{"compound": "TaGa2Ag", "space_group": "Fmmm", "method": "MACE-MPA-0 (machine-learned potential)", "remark": "doubtful: the cell and its end members may not have kept one structure", "mixing energy relative to TaGa3 and TaAg3 in the I4/mmm structure [meV atom⁻¹]": 155.4}